* ZrCl4 adsorbed on bare β-Si3N4(0001), coverage 0.67 per nm², intact: r2SCAN+rVV10 (remark: the surface is metastable, as it has a lower form) shortest interfacial Zr-N bond, adsorbate Zr to substrate N 2.25 Å, shortest interfacial Cl-Si bond, adsorbate Cl to substrate Si 2.08 Å, largest Zr-Cl bond length change upon adsorption 0.405 Å